Calculations on a (0 1 0)-oriented orthorhombic TiTaWMo surface (space group Cmm2) (4.5 Å film) with PBE yield a work function of 4.30 eV.